## wurtzite AlN, As interstitial (Asᵢ), in the q = -1 charge state
PBEsol results
remark: rough, as an atom is too loosely held to be harmonic
radial force constant of the shortest As–N pair: 17.3 eV/Å²
radial force constant of the shortest As–Al pair: 15.0 eV/Å²
radial As–Al force constant kr (2nd closest neighbouring Al atom): 13.1 eV/Å²